Calculated properties

r2SCAN run on Sr4Cd3AgIn4 [Pm] finished: avg. distance from Ag to its 10 NNs = 3.306 angstrom, avg. distance from Cd to its 10 NNs = 3.348 angstrom